First-principles data

HSE06+D3 gives calcium tantalum oxynitride in Pmc21 a formation energy per atom of -2.56 eV/atom.

MACE-MPA-0 (a learned potential that was trained on PBE), at its own relaxed structure and not DFT's predicts that Mn5Si3-type Y5Si3 has a formation energy per atom of -0.72 eV/atom.

optB86b-vdW predicts that copper thiophosphate in Pmn21 has a formation energy per atom of -0.31 eV/atom.

r²SCAN0 gives C15 ZrFe2 a formation energy per atom of -0.16 eV/atom. Experiment gives ZrFe2 (Fd-3m) a formation enthalpy of -75 kJ/mol.